Calculated properties

| compound | space group | system | functional | largest local magnetic moment (spin contribution) [μ_B] |
|---|---|---|---|---|
| trigonal SrRuTeO$_6$ | P312, trigonal | under 20 GPa | DFT-r2SCAN | 1.253 |